Relaxed structures from a DFT study of interstitial Na at the threading edge (a-type) dislocation in GaN (P63mc)

They can include metastable forms and reference structures, such as a clean host or a free molecule. Learned potentials proposed many of the starting structures, and made any amorphous part.

The defect in the dipole's cell (Ga340N340Na, charge -1), relaxed in r2SCAN:
681
Lattice="27.1054 0 -0.0001 1.511 27.6512 -0.0001 0 0 10.3674" pbc="T T T"
Ga 16.181 1.62 -0.001
Ga 22.871 1.612 -0.001
Ga 2.561 1.949 -0.001
Ga 9.422 1.958 -0.001
Ga 4.124 4.74 0.001
Ga 7.866 4.757 0.002
Ga 17.977 9.804 0.002
Ga 21.074 9.774 0.002
Ga 14.91 9.932 0.002
Ga 24.163 9.851 0.002
Ga 27.198 10.037 0.003
Ga 11.894 10.122 0.002
Ga 19.521 12.55 0.002
Ga 22.578 12.573 0.002
Ga 16.487 12.674 0.002
Ga 25.599 12.748 0.002
Ga 13.494 12.88 0.001
Ga 1.454 13.043 0
Ga 10.524 13.114 0.001
Ga 4.457 13.257 0.001
Ga 7.516 13.278 0.001
Ga 18.017 15.388 0
Ga 24.055 15.435 0
Ga 15.05 15.639 0
Ga 27.01 15.744 0
Ga 12.065 15.851 0.002
Ga 2.912 15.963 0.002
Ga 5.975 16.048 0.003
Ga 9.042 16.007 0.004
Ga 13.645 18.597 0.001
Ga 1.325 18.677 0.001
Ga 10.598 18.744 0.004
Ga 4.402 18.794 0.003
Ga 7.506 18.814 0.004
Ga 2.741 21.505 0.001
Ga 12.249 21.462 0.001
Ga 5.915 21.568 0.002
Ga 9.092 21.552 0.002
Ga 14.071 24.106 0.001
Ga 28.021 24.133 0.001
Ga 10.777 24.247 0
Ga 4.228 24.265 0
Ga 7.506 24.302 0
Ga 2.46 26.865 -0.001
Ga 12.537 26.858 0
Ga 21.025 20.434 0.353
N 17.979 9.815 1.947
N 21.078 9.782 1.946
N 14.907 9.948 1.949
N 24.169 9.86 1.946
N 11.878 10.139 1.947
N 27.212 10.052 1.945
N 3.038 10.372 1.926
N 8.944 10.414 1.926
N 5.99 10.646 1.902
N 19.526 12.562 1.937
N 22.574 12.585 1.937
N 16.502 12.698 1.944
N 25.584 12.771 1.941
N 13.507 12.905 1.946
N 1.44 13.059 1.939
N 10.532 13.128 1.94
N 4.441 13.287 1.931
N 7.528 13.308 1.932
N 21.037 15.292 1.914
N 18.041 15.424 1.935
N 24.028 15.47 1.934
N 15.073 15.67 1.944
N 26.985 15.771 1.941
N 12.081 15.871 1.944
N 2.894 15.983 1.941
N 9.056 16.025 1.942
N 5.973 16.063 1.942
N 19.579 18.083 1.917
N 22.481 18.106 1.915
N 16.67 18.423 1.94
N 25.387 18.484 1.939
N 13.661 18.615 1.945
N 1.309 18.692 1.943
N 4.397 18.801 1.947
N 7.51 18.821 1.948
N 10.609 18.756 1.947
N 19.522 1.521 1.959
N 16.185 1.587 1.967
N 22.867 1.575 1.967
N 26.262 1.737 1.963
N 12.809 1.754 1.964
N 2.567 1.925 1.966
N 9.416 1.937 1.967
N 5.995 2.102 1.973
N 17.883 4.274 1.96
N 21.165 4.261 1.959
N 24.475 4.34 1.961
N 14.585 4.373 1.962
N 0.734 4.503 1.963
N 11.24 4.54 1.964
N 4.17 4.715 1.972
N 7.817 4.733 1.973
N 19.525 7.009 1.954
N 22.733 7.032 1.955
N 16.326 7.072 1.955
N 25.955 7.148 1.955
N 13.122 7.211 1.957
N 2.094 7.363 1.953
N 9.893 7.413 1.955
N 5.213 7.795 1.953
N 6.782 7.807 1.954
N 18.492 21.138 1.968
N 23.561 21.165 1.969
N 15.414 21.307 1.954
N 26.657 21.352 1.953
N 2.723 21.495 1.954
N 9.099 21.547 1.954
N 12.27 21.457 1.954
N 5.912 21.561 1.954
N 17.466 23.883 1.975
N 24.607 23.901 1.975
N 14.093 24.078 1.963
N 28.001 24.099 1.962
N 4.221 24.241 1.96
N 10.786 24.227 1.96
N 7.507 24.285 1.96
N 19.342 26.444 1.973
N 22.724 26.445 1.973
N 15.917 26.644 1.963
N 26.166 26.647 1.962
N 2.462 26.832 1.962
N 12.536 26.83 1.963
N 5.838 26.986 1.965
N 9.173 26.985 1.965
N 21.03 23.561 2.235
Ga 19.767 19.883 2.524
Ga 22.291 19.905 2.526
Ga 17.852 0.65 2.586
Ga 21.193 0.649 2.586
Ga 14.468 0.827 2.592
Ga 24.592 0.826 2.592
Ga 0.895 1.013 2.593
Ga 11.079 1.014 2.593
Ga 4.311 1.186 2.591
Ga 7.678 1.186 2.591
Ga 16.219 3.429 2.592
Ga 19.522 3.362 2.589
Ga 22.831 3.415 2.592
Ga 12.882 3.59 2.593
Ga 26.187 3.569 2.593
Ga 2.484 3.76 2.597
Ga 9.499 3.776 2.597
Ga 5.996 3.977 2.598
Ga 17.911 6.112 2.592
Ga 21.135 6.098 2.592
Ga 14.689 6.212 2.593
Ga 24.373 6.175 2.593
Ga 0.528 6.334 2.592
Ga 11.451 6.376 2.592
Ga 3.818 6.534 2.594
Ga 8.177 6.554 2.595
Ga 19.521 8.843 2.595
Ga 16.405 8.909 2.596
Ga 22.649 8.866 2.595
Ga 25.756 8.98 2.597
Ga 13.325 9.05 2.597
Ga 1.701 9.184 2.599
Ga 10.292 9.241 2.599
Ga 4.613 9.549 2.592
Ga 7.379 9.566 2.592
Ga 17.98 11.644 2.595
Ga 21.058 11.608 2.594
Ga 24.132 11.689 2.595
Ga 14.943 11.79 2.596
Ga 27.155 11.891 2.595
Ga 11.944 11.988 2.595
Ga 3.011 12.19 2.594
Ga 8.973 12.233 2.594
Ga 5.99 12.4 2.594
Ga 19.51 14.375 2.591
Ga 22.577 14.397 2.59
Ga 16.49 14.53 2.594
Ga 25.592 14.601 2.593
Ga 13.514 14.753 2.593
Ga 1.449 14.889 2.594
Ga 10.524 14.96 2.594
Ga 4.453 15.091 2.596
Ga 7.508 15.112 2.596
Ga 21.037 17.067 2.592
Ga 18.03 17.238 2.593
Ga 24.041 17.284 2.592
Ga 15.103 17.519 2.591
Ga 26.965 17.61 2.591
Ga 12.096 17.71 2.593
Ga 2.88 17.807 2.595
Ga 9.045 17.849 2.595
Ga 5.959 17.885 2.595
Ga 16.883 20.259 2.609
Ga 25.181 20.314 2.61
Ga 1.174 20.52 2.595
Ga 13.8 20.453 2.594
Ga 4.333 20.63 2.594
Ga 10.664 20.588 2.593
Ga 7.503 20.651 2.594
Ga 19.161 22.931 2.6
Ga 22.905 22.951 2.6
Ga 15.726 23.133 2.583
Ga 26.355 23.174 2.584
Ga 2.59 23.325 2.59
Ga 12.405 23.291 2.59
Ga 5.873 23.395 2.591
Ga 9.134 23.382 2.591
Ga 21.032 25.476 2.594
Ga 17.589 25.717 2.582
Ga 24.484 25.731 2.583
Ga 14.19 25.909 2.59
Ga 27.903 25.927 2.59
Ga 4.178 26.079 2.59
Ga 7.506 26.127 2.59
Ga 10.827 26.067 2.59
N 20.233 19.883 4.441
N 21.827 19.895 4.442
N 17.915 6.124 4.546
N 21.129 6.112 4.546
N 14.712 6.217 4.545
N 24.349 6.185 4.545
N 0.447 6.329 4.542
N 11.535 6.366 4.542
N 3.561 6.495 4.522
N 8.439 6.513 4.523
N 19.518 8.843 4.54
N 16.407 8.904 4.54
N 22.643 8.864 4.539
N 13.343 9.038 4.539
N 25.74 8.972 4.537
N 1.662 9.168 4.533
N 10.333 9.22 4.535
N 4.541 9.536 4.503
N 7.454 9.552 4.504
N 17.972 11.633 4.534
N 21.057 11.599 4.534
N 24.138 11.678 4.533
N 14.939 11.777 4.537
N 27.159 11.879 4.534
N 11.94 11.969 4.537
N 3.007 12.186 4.525
N 8.979 12.227 4.526
N 5.991 12.365 4.514
N 19.504 14.358 4.523
N 22.585 14.381 4.523
N 16.49 14.523 4.532
N 25.594 14.597 4.53
N 13.508 14.734 4.537
N 1.454 14.879 4.532
N 10.518 14.947 4.534
N 4.459 15.073 4.529
N 7.501 15.094 4.53
N 21.039 17.033 4.506
N 18.076 17.251 4.519
N 23.998 17.298 4.519
N 15.125 17.503 4.535
N 26.944 17.599 4.533
N 12.102 17.696 4.539
N 2.874 17.796 4.537
N 9.042 17.838 4.538
N 5.955 17.875 4.538
N 13.86 20.441 4.549
N 28.222 20.512 4.548
N 4.316 20.628 4.546
N 7.502 20.649 4.546
N 10.68 20.583 4.547
N 26.348 23.174 4.55
N 17.842 0.698 4.555
N 21.203 0.7 4.555
N 14.462 0.857 4.555
N 24.596 0.861 4.555
N 0.896 1.043 4.556
N 11.078 1.039 4.557
N 4.316 1.218 4.561
N 7.673 1.216 4.561
N 19.521 3.39 4.552
N 22.832 3.445 4.553
N 16.217 3.455 4.553
N 12.887 3.608 4.553
N 26.181 3.593 4.553
N 2.472 3.776 4.56
N 9.511 3.788 4.561
N 5.996 4.037 4.573
N 17.073 20.235 4.554
N 24.995 20.292 4.554
N 19.142 22.934 4.593
N 22.926 22.959 4.593
N 15.733 23.13 4.55
N 2.585 23.334 4.551
N 12.41 23.296 4.552
N 5.872 23.404 4.55
N 9.135 23.389 4.551
N 21.033 25.592 4.596
N 17.582 25.746 4.552
N 24.492 25.765 4.552
N 14.188 25.929 4.555
N 27.904 25.952 4.554
N 4.182 26.103 4.555
N 7.505 26.144 4.554
N 10.822 26.087 4.556
Ga 4.886 7.713 5.088
Ga 7.111 7.728 5.089
Ga 19.522 1.538 5.184
Ga 16.191 1.606 5.182
Ga 22.86 1.598 5.182
Ga 12.819 1.771 5.183
Ga 26.251 1.759 5.183
Ga 2.558 1.944 5.183
Ga 9.425 1.954 5.183
Ga 5.996 2.131 5.18
Ga 17.885 4.283 5.182
Ga 21.162 4.272 5.182
Ga 14.596 4.381 5.18
Ga 24.464 4.353 5.181
Ga 0.71 4.513 5.178
Ga 11.265 4.545 5.178
Ga 4.122 4.739 5.185
Ga 7.867 4.755 5.185
Ga 19.524 7.008 5.183
Ga 22.718 7.033 5.182
Ga 16.338 7.069 5.182
Ga 25.908 7.146 5.181
Ga 13.17 7.205 5.18
Ga 1.945 7.352 5.181
Ga 10.044 7.399 5.181
Ga 17.976 9.806 5.186
Ga 21.074 9.774 5.186
Ga 14.913 9.938 5.186
Ga 24.163 9.852 5.187
Ga 27.195 10.043 5.186
Ga 11.896 10.124 5.186
Ga 3.014 10.371 5.181
Ga 8.97 10.411 5.181
Ga 5.992 10.57 5.17
Ga 19.52 12.549 5.187
Ga 22.579 12.572 5.187
Ga 16.496 12.689 5.185
Ga 25.59 12.764 5.185
Ga 13.499 12.887 5.185
Ga 1.448 13.051 5.184
Ga 10.526 13.117 5.185
Ga 4.455 13.26 5.185
Ga 7.516 13.28 5.185
Ga 21.038 15.269 5.193
Ga 18.048 15.423 5.184
Ga 24.024 15.47 5.184
Ga 15.068 15.655 5.185
Ga 26.992 15.761 5.185
Ga 12.074 15.856 5.187
Ga 2.903 15.968 5.187
Ga 9.045 16.009 5.188
Ga 5.972 16.05 5.187
Ga 19.638 18.11 5.184
Ga 22.425 18.131 5.185
Ga 16.704 18.408 5.192
Ga 25.357 18.473 5.193
Ga 13.68 18.6 5.188
Ga 1.292 18.68 5.189
Ga 10.612 18.744 5.188
Ga 4.389 18.794 5.187
Ga 7.507 18.814 5.187
Ga 18.781 21.132 5.191
Ga 23.281 21.161 5.193
Ga 15.522 21.299 5.182
Ga 26.553 21.349 5.183
Ga 2.685 21.497 5.183
Ga 9.107 21.548 5.185
Ga 12.308 21.454 5.183
Ga 5.902 21.564 5.185
Ga 21.032 23.702 5.206
Ga 17.486 23.904 5.184
Ga 24.588 23.926 5.185
Ga 14.115 24.087 5.181
Ga 27.978 24.114 5.182
Ga 10.793 24.239 5.183
Ga 4.212 24.256 5.183
Ga 7.506 24.296 5.183
Ga 19.34 26.486 5.187
Ga 22.727 26.49 5.187
Ga 15.932 26.664 5.184
Ga 26.15 26.671 5.184
Ga 12.545 26.848 5.183
Ga 2.453 26.855 5.183
Ga 5.839 27.007 5.182
Ga 9.172 27.004 5.182
N 16.183 1.59 7.146
N 22.869 1.579 7.146
N 26.263 1.739 7.146
N 12.807 1.755 7.147
N 2.568 1.925 7.149
N 9.415 1.938 7.15
N 17.883 4.275 7.144
N 21.165 4.262 7.143
N 24.476 4.341 7.144
N 14.585 4.374 7.145
N 0.734 4.504 7.147
N 11.24 4.54 7.148
N 19.525 7.009 7.138
N 22.732 7.033 7.138
N 16.326 7.072 7.139
N 25.955 7.149 7.139
N 13.121 7.211 7.14
N 2.094 7.363 7.136
N 9.892 7.413 7.138
N 5.213 7.796 7.136
N 6.781 7.806 7.137
N 17.979 9.817 7.131
N 21.078 9.784 7.13
N 14.908 9.949 7.132
N 24.169 9.862 7.13
N 11.878 10.139 7.13
N 27.212 10.052 7.127
N 3.038 10.372 7.109
N 8.943 10.414 7.11
N 5.99 10.646 7.086
N 19.527 12.567 7.123
N 22.573 12.59 7.122
N 16.502 12.699 7.125
N 25.584 12.772 7.123
N 13.506 12.904 7.129
N 1.44 13.058 7.122
N 10.532 13.128 7.124
N 4.441 13.287 7.115
N 7.528 13.308 7.115
N 21.037 15.308 7.115
N 18.041 15.427 7.113
N 24.028 15.473 7.113
N 15.071 15.67 7.127
N 26.987 15.771 7.124
N 12.08 15.871 7.128
N 2.895 15.983 7.124
N 9.055 16.025 7.125
N 5.974 16.063 7.125
N 19.568 18.128 7.091
N 22.492 18.149 7.092
N 16.662 18.418 7.122
N 25.395 18.479 7.122
N 13.661 18.614 7.128
N 1.309 18.69 7.127
N 4.397 18.8 7.129
N 7.51 18.82 7.13
N 10.609 18.755 7.13
N 18.548 21.101 7.098
N 23.505 21.128 7.099
N 15.429 21.307 7.121
N 26.642 21.352 7.121
N 2.718 21.494 7.131
N 9.1 21.547 7.135
N 12.275 21.457 7.131
N 5.911 21.561 7.134
N 17.434 23.89 7.137
N 24.639 23.909 7.136
N 14.088 24.077 7.139
N 28.005 24.098 7.139
N 4.222 24.241 7.141
N 10.784 24.227 7.141
N 7.507 24.285 7.142
N 19.314 26.458 7.144
N 22.752 26.458 7.144
N 15.912 26.646 7.147
N 26.172 26.649 7.146
N 2.464 26.832 7.145
N 12.534 26.83 7.145
N 5.839 26.986 7.148
N 9.173 26.985 7.148
N 19.522 1.518 7.15
N 5.995 2.102 7.156
N 4.17 4.715 7.155
N 7.817 4.733 7.156
N 21.032 23.619 7.21
Ga 21.037 17.115 7.749
Ga 17.844 0.654 7.787
Ga 21.201 0.654 7.786
Ga 14.466 0.83 7.775
Ga 24.594 0.83 7.775
Ga 0.896 1.014 7.776
Ga 11.078 1.015 7.776
Ga 4.311 1.186 7.774
Ga 7.678 1.187 7.774
Ga 16.217 3.431 7.776
Ga 19.522 3.362 7.777
Ga 22.833 3.417 7.776
Ga 12.881 3.591 7.776
Ga 26.187 3.571 7.776
Ga 2.485 3.76 7.78
Ga 9.498 3.776 7.78
Ga 5.996 3.977 7.78
Ga 17.911 6.113 7.777
Ga 21.135 6.099 7.777
Ga 14.688 6.213 7.776
Ga 24.373 6.176 7.776
Ga 0.528 6.335 7.776
Ga 11.451 6.377 7.776
Ga 3.818 6.534 7.777
Ga 8.177 6.554 7.778
Ga 19.521 8.845 7.779
Ga 16.405 8.911 7.78
Ga 22.649 8.867 7.779
Ga 25.756 8.981 7.78
Ga 13.325 9.051 7.78
Ga 1.701 9.184 7.781
Ga 10.292 9.241 7.782
Ga 4.612 9.549 7.775
Ga 7.379 9.566 7.775
Ga 17.98 11.647 7.778
Ga 21.058 11.611 7.777
Ga 24.131 11.692 7.778
Ga 14.944 11.79 7.778
Ga 27.154 11.891 7.777
Ga 11.944 11.987 7.778
Ga 3.012 12.19 7.777
Ga 8.973 12.233 7.778
Ga 5.99 12.4 7.778
Ga 19.509 14.384 7.775
Ga 22.578 14.406 7.774
Ga 16.491 14.532 7.773
Ga 25.59 14.603 7.773
Ga 13.513 14.752 7.776
Ga 1.45 14.888 7.777
Ga 10.524 14.96 7.778
Ga 4.453 15.09 7.78
Ga 7.508 15.112 7.78
Ga 18.042 17.251 7.76
Ga 24.029 17.296 7.761
Ga 15.1 17.516 7.777
Ga 26.968 17.607 7.778
Ga 12.095 17.71 7.777
Ga 2.881 17.807 7.778
Ga 9.045 17.85 7.778
Ga 5.959 17.885 7.778
Ga 19.887 19.947 7.78
Ga 22.169 19.969 7.78
Ga 16.905 20.253 7.757
Ga 25.158 20.308 7.759
Ga 1.168 20.521 7.768
Ga 13.806 20.453 7.767
Ga 4.332 20.63 7.772
Ga 10.665 20.589 7.772
Ga 7.503 20.651 7.774
Ga 19.04 22.885 7.809
Ga 23.025 22.91 7.81
Ga 15.705 23.13 7.776
Ga 26.375 23.17 7.777
Ga 2.594 23.324 7.771
Ga 12.401 23.29 7.77
Ga 5.874 23.395 7.772
Ga 9.133 23.382 7.772
Ga 21.033 25.551 7.803
Ga 17.579 25.718 7.778
Ga 24.496 25.733 7.778
Ga 14.186 25.909 7.773
Ga 27.907 25.927 7.773
Ga 4.179 26.079 7.773
Ga 7.506 26.126 7.773
Ga 10.825 26.067 7.773
N 17.814 0.735 9.747
N 21.231 0.737 9.746
N 14.453 0.868 9.739
N 24.606 0.873 9.738
N 11.072 1.046 9.74
N 0.901 1.051 9.739
N 4.318 1.222 9.744
N 7.671 1.221 9.745
N 19.521 3.397 9.737
N 16.209 3.468 9.737
N 22.84 3.458 9.736
N 12.884 3.613 9.737
N 26.184 3.598 9.736
N 2.474 3.779 9.744
N 9.509 3.791 9.744
N 17.915 6.126 9.73
N 21.13 6.114 9.73
N 14.71 6.221 9.729
N 24.351 6.19 9.728
N 0.449 6.33 9.725
N 11.533 6.367 9.726
N 3.562 6.495 9.705
N 8.438 6.513 9.706
N 19.519 8.843 9.723
N 16.407 8.903 9.723
N 22.643 8.865 9.722
N 13.34 9.036 9.722
N 25.741 8.972 9.72
N 1.665 9.164 9.716
N 10.332 9.219 9.718
N 4.542 9.534 9.687
N 7.454 9.551 9.687
N 17.972 11.632 9.718
N 21.057 11.6 9.717
N 24.138 11.676 9.717
N 14.931 11.766 9.72
N 27.167 11.869 9.717
N 11.936 11.964 9.721
N 3.012 12.18 9.708
N 8.977 12.225 9.709
N 5.993 12.362 9.697
N 19.502 14.362 9.709
N 22.588 14.385 9.708
N 16.466 14.496 9.713
N 25.618 14.569 9.711
N 13.493 14.721 9.72
N 1.47 14.866 9.714
N 10.511 14.943 9.718
N 4.466 15.068 9.712
N 7.5 15.091 9.713
N 21.038 17.079 9.682
N 17.993 17.189 9.693
N 24.081 17.236 9.693
N 15.07 17.475 9.719
N 26.999 17.57 9.718
N 12.076 17.688 9.722
N 2.898 17.787 9.719
N 9.035 17.834 9.721
N 5.962 17.871 9.72
N 19.578 19.832 9.732
N 22.483 19.861 9.733
N 16.763 20.199 9.703
N 25.3 20.258 9.704
N 13.75 20.436 9.722
N 1.222 20.508 9.721
N 4.349 20.626 9.725
N 7.501 20.648 9.727
N 10.644 20.581 9.726
N 18.823 22.808 9.704
N 23.246 22.845 9.704
N 15.642 23.142 9.742
N 26.438 23.187 9.741
N 2.617 23.341 9.734
N 12.376 23.302 9.735
N 5.879 23.408 9.733
N 9.126 23.393 9.734
N 17.567 25.76 9.743
N 21.035 25.819 9.683
N 24.508 25.782 9.742
N 14.173 25.943 9.738
N 27.919 25.967 9.737
N 4.188 26.11 9.738
N 7.505 26.149 9.738
N 10.816 26.095 9.739
N 5.996 4.04 9.756
Na 21.032 23.588 10.234
Ga 4.887 7.711 10.272
Ga 7.112 7.728 10.273
Ga 19.522 1.536 10.355
Ga 12.814 1.776 10.366
Ga 26.255 1.765 10.366
Ga 5.996 2.134 10.364
Ga 17.884 4.284 10.364
Ga 21.163 4.273 10.364
Ga 14.592 4.387 10.364
Ga 24.468 4.359 10.364
Ga 0.712 4.515 10.362
Ga 11.262 4.547 10.362
Ga 19.524 7.009 10.366
Ga 22.718 7.034 10.365
Ga 16.338 7.07 10.365
Ga 25.91 7.148 10.364
Ga 13.168 7.206 10.364
Ga 1.947 7.351 10.365
Ga 10.043 7.399 10.365
Ga 3.016 10.367 10.365
Ga 8.969 10.409 10.365
Ga 5.992 10.568 10.353
Ga 21.039 15.288 10.356
Ga 19.535 18.032 10.354
Ga 22.527 18.057 10.353
Ga 16.635 18.386 10.362
Ga 25.424 18.451 10.363
Ga 18.33 21.115 10.361
Ga 23.723 21.152 10.363
Ga 15.36 21.313 10.364
Ga 26.71 21.364 10.364
Ga 17.421 23.912 10.365
Ga 24.654 23.937 10.365
Ga 19.37 26.497 10.355
Ga 22.699 26.5 10.355
Ga 15.926 26.675 10.365
Ga 26.157 26.683 10.365
Ga 5.841 27.013 10.366
Ga 9.17 27.01 10.366
